## β-Ga2O3, Ge_Ga-V_Ga, charge 0, spin 1, on the Ga site with 4 O at a mean 1.84 Å and the Ga site with 4 O at a mean 1.84 Å, about C2h symmetry, nucleus: Ga with 4 O at 1.83 to 1.88 Å, 3.25 Å from the atom with the most spin, mean of 4 alike
PBEsol on HSE06 geometries results
CQ(⁶⁹Ga): 14.6 MHz
atomic spin population (Voronoi partitioning): -0.001 electrons

## the aqueous cleavage of the Si-O bond of Si(OSiH3)2Cl-OSiH3 (a cluster model of SiO2) by water (helped by H3PO4), 3 further explicit waters, etchant at 1 mol/L, associative path
ωB97M-V/C-PCM//B3LYP-D4 results
remark: this method missed its lab check; in ωB97M-V/SMD it lies below a neighboring minimum, so is no barrier from that side
ΔG(separated reactants → TS3) at 25 °C with 2 H transfers in TS3: 60.9 kJ/mol
free energy of the Si–O bond-breaking transition state TS4 relative to the isolated reactants at 25 °C: 57.1 kJ/mol

## B20 RhSi, r2SCAN structure
r²SCAN+SOC + Boltzmann transport with a constant mean free path results
remark: the same calculation in r2SCAN missed its lab check; the mean Hall coefficient's sign depends on the scattering that is assumed
ordinary RH at 295 K (low-field limit, negative if electron-like): -0.112 ×10⁻¹⁰ m³/C

## InGaZnO4 (amorphous, low density, 5.53 g/cm³), O atom (bonded to 2 In and 1 Zn; 3.75 Å from the defect) at interstitial H (charge -1; as a hydroxyl; nearest metals In at 2.5 Å, Ga at 2.5 Å, Ga at 2.6 Å, Zn at 2.6 Å and In at 3.1 Å)
r2SCAN results
remark: such values missed their lab check; a learned potential made the glass; metals trap two of the electrons, and in HSE06 such forms are almost never as stable as charge +1; includes a lasting rearrangement of the glass
¹⁷O quadrupolar coupling constant C_Q: 5.13 MHz
ηQ: 0.30

## hcp-Ti(0001)/fcc-Al(111) heterointerface, listed from the bottom up, strained by up to 2%, close-packed rows parallel
PBEsol results
remark: the same calculation in r2SCAN missed its lab check; an idealized interface
work of adhesion between bottom Ti and top Al: 3.82 J/m^2

## rutile-structured TiO2 with Ti-site Si substitution (1 in 8 f.u.), (101) film clamped to the lattice of RuO2, space group P-1, the ideal rutile cell's axes
LDA results
remark: the same calculation in PBEsol on the r2SCAN+rVV10 structure missed its lab check
a-axis high-frequency permittivity ε∞: 6.92
ε∞ (E ∥ b): 6.75
ε∞ (E ∥ c): 8.09

## amorphous indium gallium zinc oxide with an atomic ratio of In:Ga:Zn = 2:1:1, O atom (of a hydroxyl; neighbours Zn at 2.02 Å (which has 4 O), Zn at 2.09 Å (5 O), In at 2.17 Å (6 O); H at 0.996 Å; 1.0 Å from the defect) at interstitial H (charge +1; as a hydroxyl; nearest metals Zn at 2.4 Å, In at 2.6 Å, Zn at 2.6 Å, Ga at 2.7 Å and In at 2.8 Å)
r2SCAN results
remark: not checked against measurements; a learned potential made the glass; includes a lasting rearrangement of the glass; without the cell's charged background, about 0.2 eV higher per unit of positive charge; with the core hole its sign may differ
O 1s BE shift (initial state only) vs. mean O BE of the defect-free film: 0.54 eV
initial-state O 1s core-level binding energy shift relative to the same atom in the defect-free structure: 0.58 eV

## Si(100)-(2×1), with one Cl on each dimer atom, after replacing 1.7 Cl per nm² by F, removal of one surface atom as SiF2(g), 1.18 nm² cell
r²SCAN+rVV10 results
remark: not checked against measurements; an upper bound
ΔE_removal at the most favorable site found, with any ligands drawn from the surface: 5.13 eV

## elementary step SiH2* + * → SiH* + H* on Ru(0001)
r²SCAN+rVV10//rev-vdW-DF2 results
remark: the same calculation in rev-vdW-DF2 missed its lab check
ETS − EIS, with the adsorbed reactant as initial state: 0.02 eV

## the aqueous equilibrium [Ni(H2O)6]²⁺ + C2H2N3⁻ ⇌ [Ni(C2H2N3)(H2O)5]⁺ + H2O, ligand, in any protonation state: 1,2,3-triazole
ωB97M-V/SMD//B3LYP-D4 with no outer waters results
remark: this method missed its lab check; the method's mean absolute error on like measurements is 8.1 log units
log₁₀ K_bind (25 °C): 10.5
standard reaction Gibbs energy at 25 °C: -59.8 kJ/mol

## wurtzite AlN with 16.7% Fe on the cation sublattice, stress-free, one quasi-random Al40Fe8N48 cell, single domain
r2SCAN results
remark: not checked against measurements; an electronic state is unsure
elastic tensor component C11: 375 GPa
elastic tensor component C12: 140 GPa
elastic tensor component C13: 115 GPa
elastic tensor component C33: 355 GPa
elastic tensor component C44: 109 GPa

## a parallel bilayer of boron phosphide on WS2 midway between AbA Bc and AbA Ca stacking, sites lettered from the bottom, anions in capitals, strained to a common lattice
optB86b-vdW results
remark: not checked against measurements; sensitive to the choice of valence shells
energy relative to AbA Bc stacking: 27.20 meV per unit cell
interlayer spacing d (between the facing atomic planes): 3.466 Å